Relaxed structures from a DFT study of H at the asymmetric 60° grain boundary (-9 3 4)/(-5 -1 20) in C11b MoSi2

They can include metastable forms and reference structures, such as a clean host or a free molecule. Learned potentials proposed many of the starting structures, and made any amorphous part.

The guest in the perfect crystal (HMo96Si192), relaxed in r2SCAN:
289
Lattice="16.3259 0 0 6.2792 15.6866 0 -6.9071 6.6368 15.0217" pbc="T T T"
Mo 0 0.013 0.005
Mo 3.14 7.847 0.002
Si 8.163 1.287 0.105
Si 11.302 9.131 0.104
Si 19.466 10.46 0.211
Mo 8.164 3.9 0.314
Mo 11.303 11.743 0.314
Si 16.355 2.566 0.352
Si 16.329 5.202 0.434
Si 19.463 13.026 0.418
Si 8.163 6.513 0.524
Si 11.306 14.354 0.525
Mo 16.326 7.796 0.627
Mo 19.463 15.638 0.629
Si 5.029 1.236 0.731
Si 8.163 9.081 0.73
Si 13.179 2.564 0.842
Si 16.326 10.41 0.837
Mo 5.023 3.85 0.941
Mo 8.163 11.694 0.94
Si 13.182 5.137 1.049
Si 16.325 12.977 1.044
Si 5.026 6.464 1.151
Si 8.163 14.302 1.151
Mo 13.186 7.746 1.253
Mo 16.326 15.589 1.253
Si 1.912 1.173 1.368
Si 5.024 9.031 1.357
Si 10.046 2.516 1.464
Si 13.186 10.359 1.463
Mo 1.885 3.8 1.566
Mo 5.023 11.644 1.566
Si 10.046 5.084 1.67
Si 13.187 12.926 1.669
Si 1.888 6.416 1.779
Si 5.024 14.251 1.777
Mo 10.047 7.696 1.879
Mo 13.187 15.539 1.879
Si 15.048 1.122 2.004
Si 18.21 8.982 1.983
Si 6.909 2.465 2.09
Si 10.047 10.309 2.089
Mo 15.069 3.749 2.193
Mo 18.209 11.592 2.192
Si 6.909 5.034 2.296
Si 10.048 12.876 2.296
Si 15.067 6.365 2.406
Si 18.207 14.203 2.404
Mo 6.907 7.646 2.505
Mo 10.049 15.488 2.507
Si 15.07 8.931 2.609
Si 18.205 16.772 2.611
Si 3.774 2.416 2.72
Si 6.907 10.258 2.715
Mo 11.931 3.699 2.819
Mo 15.07 11.542 2.818
Si 3.774 4.985 2.927
Si 6.907 12.825 2.922
Si 11.929 6.313 3.029
Si 15.07 14.154 3.028
Mo 3.768 7.596 3.131
Mo 6.907 15.438 3.132
Si 11.93 8.88 3.234
Si 15.07 16.723 3.235
Si 3.767 10.208 3.341
Si 0.631 2.362 3.353
Mo 8.792 3.649 3.444
Mo 11.931 11.492 3.443
Si 3.766 12.775 3.548
Si 0.629 4.935 3.552
Si 8.791 6.262 3.654
Si 11.934 14.103 3.655
Mo 0.628 7.545 3.756
Mo 3.765 15.387 3.759
Si 8.791 8.83 3.859
Si 11.933 16.672 3.861
Si 13.81 2.315 3.974
Si 16.954 10.158 3.967
Mo 5.653 3.599 4.071
Mo 8.791 11.442 4.07
Si 13.81 4.884 4.18
Si 16.953 12.725 4.173
Si 5.653 6.212 4.281
Si 8.792 14.053 4.281
Mo 13.814 7.495 4.382
Mo 16.953 15.338 4.383
Si 5.651 8.78 4.486
Si 8.794 16.621 4.489
Si 10.673 2.264 4.594
Si 13.815 10.108 4.591
Mo 2.512 3.548 4.695
Mo 5.651 11.392 4.696
Si 10.673 4.832 4.8
Si 13.815 12.676 4.798
Si 2.512 6.161 4.906
Si 5.651 14.003 4.907
Mo 10.675 7.445 5.008
Mo 13.815 15.288 5.009
Si 2.511 8.729 5.112
Si 5.649 16.57 5.116
Si 10.675 10.058 5.216
Si 13.815 17.901 5.219
Mo -0.629 3.497 5.321
Mo 2.511 11.341 5.321
Si 7.536 4.782 5.425
Si 10.675 12.626 5.423
Si -0.628 6.111 5.532
Si 2.509 13.952 5.534
Mo 7.535 7.395 5.635
Mo 10.675 15.238 5.634
Si 15.698 8.679 5.737
Si 18.835 16.521 5.74
Si 7.535 10.007 5.843
Si 10.676 17.85 5.845
Mo 12.557 3.448 5.948
Mo 15.697 11.291 5.947
Si 7.534 12.575 6.05
Si 4.396 4.732 6.051
Si 12.559 6.06 6.156
Si 15.698 13.903 6.157
Mo 4.395 7.344 6.26
Mo 7.535 15.187 6.26
Si 12.559 8.628 6.362
Si 15.697 16.472 6.364
Si 4.394 9.957 6.469
Si 7.535 17.8 6.471
Mo 9.419 3.398 6.574
Mo 12.559 11.241 6.572
Si 1.255 4.681 6.677
Si 4.393 12.525 6.676
Si 9.418 6.009 6.782
Si 12.56 13.854 6.781
Mo 1.255 7.294 6.885
Mo 4.394 15.137 6.886
Si 9.419 8.577 6.985
Si 12.559 16.422 6.989
Si 1.254 9.906 7.095
Si 4.394 17.749 7.098
Mo 6.279 3.347 7.199
Mo 9.419 11.191 7.199
Si -1.884 4.631 7.303
Si 1.254 12.474 7.302
Si 6.279 5.959 7.408
Si 9.419 13.804 7.407
Mo -1.884 7.244 7.511
Mo 1.255 15.087 7.513
Si 6.276 8.527 7.611
Si 9.419 16.371 7.615
Si 14.443 9.857 7.72
Si 17.581 17.699 7.723
Mo 6.278 11.14 7.826
Mo 9.418 18.983 7.824
Si 11.302 4.58 7.928
Si 14.442 12.425 7.927
Si 3.137 5.908 8.033
Si 6.278 13.754 8.034
Mo 11.304 7.193 8.135
Mo 14.442 15.037 8.138
Si 3.137 8.477 8.239
Si 6.278 16.321 8.241
Si 11.306 9.808 8.341
Si 14.442 17.649 8.348
Mo 3.137 11.09 8.45
Si 11.306 12.377 8.546
Mo 6.278 18.933 8.45
Si 8.162 4.53 8.553
Si 0 5.859 8.66
Si 3.137 13.703 8.66
Mo 8.162 7.143 8.763
Mo 11.302 14.987 8.763
Si -0.001 8.427 8.866
Si 3.138 16.271 8.867
Si 8.16 9.755 8.96
Si 11.303 17.599 8.973
Mo -0.002 11.04 9.077
Mo 3.139 18.883 9.077
Si 5.022 4.48 9.179
Si 8.161 12.327 9.175
Si -3.137 5.807 9.284
Si -0.001 13.652 9.287
Mo 5.02 7.092 9.388
Mo 8.162 14.936 9.39
Si 13.19 8.376 9.49
Si 16.325 16.22 9.493
Si 5.016 9.707 9.594
Si 8.162 17.549 9.599
Mo 13.185 10.99 9.702
Mo 16.325 18.834 9.704
Si 1.882 4.429 9.805
Si 5.016 12.276 9.8
Si 10.046 5.755 9.911
Si 13.188 13.604 9.911
Mo 1.882 7.042 10.015
Mo 5.022 14.886 10.015
Si 10.068 8.316 10.095
Si 13.186 16.171 10.118
Si 1.881 9.655 10.224
Si 5.023 17.498 10.225
Mo 10.047 10.94 10.328
Mo 13.186 18.783 10.329
Si 1.881 12.224 10.431
Si 5.023 20.066 10.431
Si 6.907 5.705 10.537
Si 10.049 13.556 10.534
Mo -1.256 6.992 10.641
Mo 1.883 14.836 10.642
Si 6.878 8.264 10.731
Si 10.046 16.121 10.744
Si -1.255 9.605 10.85
Si 1.883 17.448 10.852
Mo 6.905 10.889 10.954
Mo 10.046 18.732 10.954
Si -1.256 12.173 11.057
Si 1.885 20.015 11.057
Si 3.763 5.656 11.163
Si 6.902 13.505 11.161
Mo -4.394 6.941 11.266
Mo -1.257 14.786 11.268
Si 3.761 8.225 11.369
Si 6.906 16.071 11.37
Si 11.937 9.554 11.472
Si 15.07 17.398 11.477
Mo 3.767 10.839 11.579
Mo 6.907 18.682 11.58
Si 11.934 12.127 11.678
Si 15.069 19.966 11.683
Si 0.628 5.607 11.79
Si 3.765 13.453 11.789
Mo 8.79 6.902 11.891
Mo 11.93 14.735 11.893
Si 0.627 8.176 11.996
Si 8.762 9.478 11.957
Si 3.766 16.02 11.996
Si 11.93 17.348 12.103
Mo 0.626 10.788 12.206
Mo 3.767 18.632 12.206
Si 8.787 12.092 12.295
Si 11.928 19.915 12.309
Si -2.508 5.555 12.415
Si 0.627 13.401 12.416
Mo 5.648 6.84 12.518
Mo 8.79 14.684 12.518
Si -2.508 8.124 12.621
Si 0.627 15.969 12.623
Si 5.643 9.453 12.727
Si 8.79 17.298 12.729
Mo -2.515 10.738 12.833
Mo 0.627 18.583 12.833
Si 5.644 12.026 12.932
Si 8.789 19.865 12.935
Si -2.51 13.352 13.042
Si 0.628 21.191 13.042
Mo 2.511 6.791 13.145
Mo 5.651 14.634 13.144
Si 10.701 8.058 13.242
Si 13.814 15.92 13.248
Si 2.51 9.404 13.355
Si 5.651 17.247 13.355
Mo 10.678 10.69 13.458
Mo 13.814 18.533 13.458
Si 2.51 11.972 13.561
Si 5.652 19.814 13.561
H 9.105 9.763 13.699
Si 10.677 13.306 13.668
Si 13.814 21.141 13.668
Mo -0.628 6.741 13.771
Mo 2.511 14.584 13.771
Si 7.507 8.006 13.878
Si 10.675 15.87 13.874
Si -0.627 9.354 13.981
Si 2.511 17.197 13.981
Mo 7.531 10.639 14.085
Mo 10.674 18.48 14.084
Si -0.627 11.922 14.188
Si 2.513 19.764 14.187
Si 7.533 13.255 14.294
Si 10.67 21.091 14.294
Mo -3.765 6.689 14.398
Mo -0.628 14.534 14.397
Si 4.39 7.973 14.501
Si 7.534 15.82 14.5
Si -3.759 9.302 14.609
Si -0.628 17.147 14.607
Mo 4.398 10.587 14.709
Mo 7.535 18.43 14.71
Si -3.761 11.874 14.817
Si -0.628 19.714 14.814
Si 4.394 13.201 14.92
Si 7.535 21.042 14.92

The guest in the perfect crystal (HMo96Si192), relaxed in r2SCAN:
289
Lattice="16.3259 0 0 6.2792 15.6866 0 -6.9071 6.6368 15.0217" pbc="T T T"
Mo 16.323 0.011 0.004
Mo 3.141 7.845 0.002
Si 8.167 1.284 0.107
Si 11.302 9.13 0.106
Si 16.182 2.573 0.238
Si 19.466 10.458 0.213
Mo 8.163 3.898 0.316
Mo 11.303 11.742 0.316
Si 16.31 5.201 0.423
Si 19.464 13.025 0.419
Si 8.165 6.512 0.526
Si 11.304 14.35 0.525
Mo 16.326 7.794 0.629
Mo 19.465 15.637 0.629
Si 8.164 9.08 0.732
Si 5.047 1.22 0.752
Si 13.174 2.562 0.841
Si 16.326 10.408 0.839
Mo 5.025 3.848 0.943
Mo 8.163 11.693 0.942
Si 13.181 5.135 1.046
Si 16.326 12.974 1.045
Si 5.029 6.464 1.154
Si 8.164 14.301 1.151
Mo 13.187 7.744 1.255
Mo 16.327 15.587 1.255
Si 1.89 1.164 1.383
Si 5.025 9.03 1.358
Si 10.047 2.513 1.466
Si 13.187 10.357 1.465
Mo 1.885 3.799 1.571
Mo 5.024 11.642 1.567
Si 10.048 5.082 1.672
Si 13.188 12.924 1.672
Si 1.885 6.416 1.78
Si 5.023 14.249 1.777
Mo 10.047 7.695 1.881
Mo 13.19 15.536 1.882
Si 15.057 1.119 2.012
Si 18.21 8.98 1.984
Si 6.915 2.464 2.094
Si 10.047 10.307 2.091
Mo 15.07 3.747 2.195
Mo 18.21 11.59 2.193
Si 6.915 5.034 2.301
Si 10.048 12.873 2.298
Si 15.067 6.363 2.408
Si 18.209 14.201 2.404
Mo 6.908 7.644 2.506
Mo 10.049 15.485 2.508
Si 15.07 8.929 2.61
Si 18.207 16.769 2.613
Si 3.773 2.411 2.723
Si 6.908 10.257 2.717
Mo 11.932 3.697 2.82
Mo 15.071 11.54 2.819
Si 3.774 4.984 2.927
Si 6.907 12.823 2.925
Si 11.93 6.311 3.03
Si 15.073 14.151 3.031
Mo 3.769 7.593 3.132
Mo 6.907 15.435 3.135
Si 11.93 8.878 3.236
Si 15.072 16.72 3.238
Si 0.626 2.36 3.35
Si 3.768 10.206 3.343
Mo 8.793 3.647 3.446
Mo 11.931 11.49 3.446
Si 3.767 12.773 3.55
Si 0.624 4.933 3.554
Si 8.793 6.261 3.657
Si 11.934 14.1 3.658
Mo 0.628 7.543 3.758
Mo 3.766 15.385 3.761
Si 8.792 8.828 3.862
Si 11.934 16.669 3.866
Si 13.81 2.313 3.975
Si 16.955 10.156 3.968
Mo 5.653 3.597 4.07
Mo 8.792 11.44 4.072
Si 13.809 4.882 4.181
Si 16.955 12.723 4.175
Si 5.654 6.21 4.283
Si 8.792 14.049 4.285
Mo 13.814 7.493 4.384
Mo 16.955 15.336 4.385
Si 5.652 8.778 4.488
Si 8.792 16.618 4.492
Si 10.675 2.262 4.596
Si 13.815 10.106 4.594
Mo 2.512 3.546 4.693
Mo 5.652 11.389 4.697
Si 10.675 4.831 4.802
Si 13.816 12.673 4.801
Si 2.513 6.16 4.908
Si 5.65 13.999 4.911
Mo 10.675 7.443 5.011
Mo 13.816 15.286 5.011
Si 2.512 8.727 5.113
Si 5.651 16.568 5.119
Si 10.676 10.055 5.221
Si 13.817 17.898 5.222
Mo -0.629 3.496 5.322
Mo 2.512 11.339 5.323
Si 7.536 4.78 5.427
Si 10.676 12.623 5.427
Si -0.628 6.109 5.534
Si 2.511 13.95 5.536
Mo 7.536 7.393 5.636
Mo 10.676 15.235 5.636
Si 15.698 8.677 5.739
Si 18.837 16.519 5.742
Si 7.536 10.005 5.846
Si 10.676 17.848 5.847
Mo 15.699 11.289 5.949
Mo 12.558 3.446 5.95
Si 4.397 4.73 6.052
Si 7.535 12.572 6.053
Si 12.558 6.059 6.16
Si 15.699 13.901 6.159
Mo 4.396 7.342 6.261
Mo 7.535 15.185 6.262
Si 12.559 8.627 6.365
Si 15.699 16.469 6.366
Si 4.396 9.954 6.472
Si 7.535 17.798 6.473
Mo 9.419 3.395 6.575
Mo 12.559 11.239 6.576
Si 1.256 4.679 6.678
Si 4.395 12.522 6.679
Si 9.419 6.008 6.785
Si 12.56 13.851 6.785
Mo 1.256 7.291 6.886
Mo 4.395 15.135 6.888
Si 9.419 8.576 6.991
Si 12.559 16.419 6.991
Si 1.257 9.904 7.096
Si 4.395 17.747 7.099
Mo 6.279 3.345 7.2
Mo 9.419 11.188 7.202
Si -1.884 4.629 7.304
Si 1.256 12.472 7.304
Si 6.279 5.958 7.41
Si 9.419 13.801 7.411
Mo -1.883 7.242 7.513
Mo 1.256 15.085 7.514
Si 6.279 8.526 7.616
Si 9.419 16.369 7.617
Si 14.444 9.854 7.722
Si 17.582 17.697 7.724
Mo 6.279 11.138 7.827
Mo 9.419 18.981 7.825
Si 11.302 4.579 7.93
Si 14.443 12.423 7.928
Si 3.14 5.907 8.035
Si 6.279 13.75 8.037
Mo 11.303 7.192 8.14
Mo 14.443 15.035 8.14
Si 3.139 8.475 8.241
Si 6.279 16.318 8.243
Si 11.303 9.805 8.348
Si 14.443 17.647 8.349
Mo 3.14 11.088 8.452
Mo 6.279 18.931 8.451
Si 8.162 4.528 8.555
Si 11.303 12.372 8.555
Si 0.002 5.856 8.659
Si 3.14 13.701 8.662
Mo 8.163 7.141 8.765
Mo 11.303 14.984 8.766
Si 0.001 8.425 8.866
Si 3.139 16.269 8.869
Si 8.162 9.754 8.974
Si 11.303 17.597 8.975
Mo 0.001 11.038 9.077
Mo 3.14 18.881 9.079
Si 5.023 4.478 9.18
Si 8.162 12.322 9.181
Si -3.138 5.805 9.285
Si 0.001 13.651 9.287
Mo 5.023 7.09 9.39
Mo 8.163 14.934 9.392
Si 13.187 8.375 9.489
Si 16.326 16.219 9.494
Si 5.022 9.703 9.599
Si 8.163 17.546 9.601
Mo 13.188 10.988 9.705
Mo 16.326 18.831 9.705
Si 1.883 4.427 9.806
Si 5.022 12.272 9.806
Si 10.046 5.755 9.91
Si 13.188 13.602 9.912
Mo 1.884 7.04 10.016
Mo 5.023 14.884 10.017
Si 10.046 8.324 10.116
Si 13.187 16.169 10.12
Si 1.884 9.653 10.225
Si 5.023 17.496 10.227
Mo 10.048 10.936 10.334
Mo 13.186 18.78 10.33
Si 1.884 12.222 10.432
Si 5.024 20.063 10.432
Si 6.904 5.704 10.537
Si 10.047 13.551 10.539
Mo -1.254 6.989 10.64
Mo 1.884 14.834 10.643
Si 6.904 8.274 10.741
Si 10.047 16.118 10.746
Si -1.25 9.605 10.846
Si 1.884 17.446 10.853
Mo 6.906 10.887 10.957
Mo 10.046 18.73 10.955
Si -1.25 12.174 11.052
Si 1.884 20.013 11.058
Si 3.765 5.654 11.163
Si 6.906 13.501 11.164
Mo -4.394 6.939 11.266
Mo -1.255 14.784 11.269
Si 3.766 8.223 11.37
Si 6.906 16.068 11.371
Si 11.933 9.552 11.47
Si 15.07 17.396 11.478
Mo 3.766 10.837 11.581
Mo 6.907 18.68 11.581
Si 11.934 12.125 11.679
Si 15.069 19.963 11.683
Si 0.629 5.604 11.79
Si 3.766 13.451 11.791
Mo 8.789 6.889 11.893
Mo 11.931 14.733 11.895
Si 0.631 8.173 11.994
Si 3.767 16.018 11.998
Si 8.785 9.502 12.098
Si 11.931 17.346 12.104
Mo 0.627 10.786 12.207
Mo 3.767 18.631 12.208
Si 8.785 12.074 12.307
Si 11.929 19.913 12.31
Si -2.51 5.552 12.417
Si 0.629 13.4 12.417
Mo 5.648 6.838 12.519
Mo 8.79 14.683 12.521
Si -2.499 8.113 12.594
Si 0.629 15.968 12.624
Si 5.644 9.454 12.727
Si 8.791 17.296 12.73
Mo -2.511 10.736 12.833
Mo 0.628 18.581 12.835
Si 5.643 12.023 12.933
Si 8.791 19.863 12.936
Si -2.508 13.353 13.039
Si 0.628 21.19 13.044
Mo 2.511 6.789 13.146
Mo 5.651 14.633 13.147
Si 10.669 8.058 13.221
Si 13.815 15.919 13.249
Si 2.512 9.402 13.355
Si 5.651 17.245 13.356
Mo 10.674 10.688 13.457
Mo 13.815 18.53 13.46
Si 2.511 11.971 13.562
Si 5.653 19.812 13.562
Si 10.675 13.304 13.668
Si 13.813 21.138 13.67
Mo -0.627 6.739 13.772
Mo 2.511 14.583 13.773
Si 7.512 8.011 13.853
Si 10.675 15.868 13.875
Si -0.614 9.35 13.979
Si 2.512 17.195 13.982
Mo 7.534 10.635 14.085
Mo 10.675 18.479 14.085
Si -0.623 11.923 14.188
Si 2.513 19.763 14.189
Si 7.531 13.252 14.293
Si 10.673 21.09 14.295
Mo -3.764 6.698 14.399
Mo -0.627 14.533 14.399
Si 4.392 7.971 14.5
Si 7.534 15.818 14.501
Si -3.623 9.265 14.577
Si -0.627 17.145 14.608
Mo 4.396 10.585 14.711
Mo 7.535 18.428 14.711
Si -3.752 11.889 14.813
Si -0.628 19.713 14.815
Si 4.394 13.199 14.921
Si 7.537 21.039 14.921
H -5.337 9.661 14.952
